compound, symmetry, functional, heat of formation [eV per atom]
BaU2Au6, P6/mmm, PBE, -0.41
CsLuO2, R3m, r²SCANh, -2.84